{"formula": "HfSSe", "case": "sheet, +3.2% uniaxial strain along a shortest lattice vector", "xc": "PBEsol", "remark": "doubtful", "EA [eV]": 4.98}